First-principles data

KNaSb<sub>2</sub>S<sub>4</sub> (#13) was studied in r²SCAN+rVV10, where its modulus of elasticity in shear equals 11.6 GPa and its Young modulus equals 30.2 GPa.
Within r2SCAN, YZnAsO (#129) is found to have a modulus of elasticity in shear of 39 GPa and a Young modulus of 101 GPa.
LuFe<sub>2</sub>B<sub>6</sub> (#71) was studied in r2SCAN, where its modulus of elasticity in shear equals 162.4 GPa and its Young modulus equals 389 GPa.
In<sub>2</sub>O<sub>3</sub> (#60) was studied in r2SCAN, where its modulus of elasticity in shear equals 75 GPa and its Young modulus equals 198 GPa. Measurements on In2O3 (phase not stated) find a Young's modulus of 160.03 GPa (film, 298 K, crystallised by plasma bombardment at -800 V bias, on glass, 30 nm indentation depth, nanoindentation).